First-principles data

With LDA, we obtain for K (#229) an electronic DOS in a window of about ±0.2 eV centered on the Fermi energy of 0.728 states/eV per atom, a mean Fermi velocity ⟨vF⟩ of 8.110 10⁵ m/s, a G_VRH of 1.41 GPa, a modulus of elasticity (Hill average) of 3.84 GPa, a stiffness matrix element C11 of 4.99 GPa and a stiffness matrix element C12 of 4.25 GPa. When it is measured, the shear modulus is 1.3 GPa (bcc), the Young's modulus is 3.53 GPa (bcc, 90 K), the C11 is 3.72 GPa (295 K) and the C12 is 3.1 GPa (cubic, single crystal, 298 K, adiabatic).
Calculations on Ni4Mn3Al (Im-3m) with r2SCAN yield an electronic DOS in a window of about ±0.2 eV centered on the Fermi energy of 0.549 states/eV per atom, a spin polarization ratio near the Fermi energy of -41.61 % and a max. atomic spin moment ms of 3.766 μB.
With vdW-DF2, we obtain for ordered Hf0.25Zr0.5Ti0.25N (#44) an electronic DOS in a window of about ±0.2 eV centered on the Fermi energy of 0.302 states/eV per atom.
With PBEsol, we obtain for NbGe2Sb (#160) (in the VGe2Sb lattice) an electronic DOS in a window of about ±0.2 eV centered on the Fermi energy of 0.488 states/eV per atom and a mean Fermi velocity ⟨vF⟩ of 3.842 10⁵ m/s.
With LDA, we obtain for NbC (#194) (in the NbN lattice) an electronic DOS in a window of about ±0.2 eV centered on the Fermi energy of 0.535 states/eV per atom and a mean Fermi velocity ⟨vF⟩ of 4.438 10⁵ m/s.
Calculations on PdNi (#164) with PBEsol yield an electronic DOS in a window of about ±0.2 eV centered on the Fermi energy of 1.967 states/eV per atom, a mean Fermi velocity ⟨vF⟩ of 2.041 10⁵ m/s, a spin polarization ratio near the Fermi energy of -73.99 %, a G_VRH of 59.66 GPa, a modulus of elasticity (Hill average) of 163.3 GPa and a stiffness matrix element C11 of 301.8 GPa.
Calculations on MoFeGa2Ge2 (#115) with LDA yield an electronic DOS in a window of about ±0.2 eV centered on the Fermi energy of 0.784 states/eV per atom and a max. atomic spin moment ms of 1.457 μB.
Calculations on SnGe2C (#156) with r2SCAN+rVV10 yield an electronic DOS in a window of about ±0.2 eV centered on the Fermi energy of 0.381 states/eV per atom and a mean Fermi velocity ⟨vF⟩ of 7.041 10⁵ m/s.
Calculations on Zn4Se3S (Pm-3m) with LAK yield an electronic DOS in a window of about ±0.2 eV centered on the Fermi energy of 0.082 states/eV per atom.
Calculations on IrPdSi2 (Pmm2) with r2SCAN yield an electronic DOS in a window of about ±0.2 eV centered on the Fermi energy of 0.293 states/eV per atom and a mean Fermi velocity ⟨vF⟩ of 5.600 10⁵ m/s.
With PBEsol, we obtain for HfZr2C3 (#139) an electronic DOS in a window of about ±0.2 eV centered on the Fermi energy of 0.146 states/eV per atom.
With PBE, we obtain for MnP-type NiSi (under uniaxial strain of +1% in the [010] direction, other dimensions fixed) an electronic DOS in a window of about ±0.2 eV centered on the Fermi energy of 0.257 states/eV per atom, an energy difference ΔE with respect to the unstrained lattice of 0.779 meV atom⁻¹ and a σ_uniaxial (tensile > 0) of 2.186 GPa.
With PBEsol, we obtain for a 2D sheet of ordered Hf0.5Ti0.5Se1.5Te0.5 (remark: doubtful) an electronic DOS in a window of about ±0.2 eV centered on the Fermi energy of 0.275 states/eV per atom.
Calculations on W2CoAl5 (P4/mmm) (+0.5% uniaxial strain along [100]) with PBE yield an electronic DOS in a window of about ±0.2 eV centered on the Fermi energy of 0.408 states/eV per atom, a spin polarization ratio near the Fermi energy of -55.55 % and a max. atomic spin moment ms of 1.304 μB.
Calculations on AuPd4In3 (#187) with PBE+SOC (remark: doubtful) yield an electronic DOS in a window of about ±0.2 eV centered on the Fermi energy of 0.616 states/eV per atom.
Calculations on TiTaGe2Si2 (#22) with MS2 yield an electronic DOS in a window of about ±0.2 eV centered on the Fermi energy of 0.278 states/eV per atom.
Calculations on Fe5Ni3 (#21) with LDA yield an electronic DOS in a window of about ±0.2 eV centered on the Fermi energy of 0.834 states/eV per atom, a spin polarization ratio near the Fermi energy of -58.62 % and a max. atomic spin moment ms of 2.671 μB.
With PBEsol, we obtain for a 2D sheet of MoReSe4 (both in-plane lattice constants changed by +3%) an electronic DOS in a window of about ±0.2 eV centered on the Fermi energy of 0.559 states/eV per atom, an energy difference ΔE with respect to the unstrained lattice of 17.12 meV atom⁻¹ and an average in-plane stress (tensile positive) of 2.811 N/m.
Calculations on Hf3Zr2CN4 (#160) (in the Hf3Ti2CN4 lattice) with AM05 (remark: doubtful) yield an electronic DOS in a window of about ±0.2 eV centered on the Fermi energy of 0.289 states/eV per atom.
Calculations on Ti2Ag (I4/mmm) (on the lattice of Zr2Ag) with LDA (remark: doubtful: the average over energy may be far from the value at the Fermi level itself, and can even change the other way) yield an electronic DOS in a window of about ±0.2 eV centered on the Fermi energy of 0.700 states/eV per atom.
With PBEsol, we obtain for HfZrWMo3 (R3m) an electronic DOS in a window of about ±0.2 eV centered on the Fermi energy of 0.511 states/eV per atom.
With LDA, we obtain for ordered Cd0.5Hg0.5HF (#65) an electronic DOS in a window of about ±0.2 eV centered on the Fermi energy of 0.156 states/eV per atom.
Calculations on NbWCo6 (#187) (+2.4% biaxial strain in (0001), no Poisson relaxation) with PBEsol yield an electronic DOS in a window of about ±0.2 eV centered on the Fermi energy of 1.020 states/eV per atom, an energy difference ΔE with respect to the unstrained lattice of 25.29 meV atom⁻¹ and an average in-plane stress (tensile positive) of 14.35 GPa.
Calculations on Ge2SbGaTe5 (#156) (biaxial ε∥ = +0.75%, (0001) plane) with rev-vdW-DF2 yield an electronic DOS in a window of about ±0.2 eV centered on the Fermi energy of 0.279 states/eV per atom, an energy difference ΔE with respect to the unstrained lattice of 0.583 meV atom⁻¹ and an average in-plane stress (tensile positive) of 0.483 GPa.